Simulation summary

Task: estimate the ωB97M-V//ωB97X-D3(BJ) result for gaseous Ge(NH2)⁻ (triplet, anion of: amidogermanium) (remark: the singlet is spin-contaminated, so the true gap is probably about twice this).
Answer: relative electronic energy of the singlet (triplet = 0) 0.14 eV